Simulation summary

We ran LDA on GeSi2O6 (C222) (-1.5% (001) biaxial strain, out-of-plane dimension fixed) and found that its calculated band gap is 4.47 eV. When MnAs (P63/mmc) is measured, the saturation moment per atom is 1.7 μB (NiAs type, 0 K). We ran GGA-PBE on MnAs (P63/mmc) and found that its magnetic moment is 1.30 μB/atom. When WTi2VO8 (Pmmm) is calculated with SevenNet-0 (machine-learned potential) (remark: doubtful: it relaxed to a cell whose proportions differ from the given one's by over 8%; without LO-TO splitting), the highest zone-center phonon is 746 cm-1. We ran GGA-PBEsol on Sn2PbSi (R3m) (at the lattice parameters of Sn2GeSi) and found that its density of states within about 0.2 eV of the Fermi level is 0.091 states/eV per atom. We ran PET-OMAD-S (machine-learned potential) on Hf3W3Zn4 (Amm2) and found that its volume is 16.2 Å³/atom. When MnFeNi6 (P4/mmm) (+3.6% biaxial strain in the (110) plane, other dimensions held) is calculated with GGA-PBEsol, the mean distance to the nearest neighbour is 2.474 Å, the shortest distance from Ni to its first shell of neighbours is 2.474 Å and the longest distance from Ni to its first shell of neighbours is 2.568 Å. When a 2D slab of Bi4Te3Se3 is calculated with PBE0@PBE, the ionization potential is 6.30 eV. We ran GGA-PBEsol on PtPd2NiSi4 (Pm) (uniaxially strained by -1% along [100]) and found that its volume is 13.9 Å³/atom.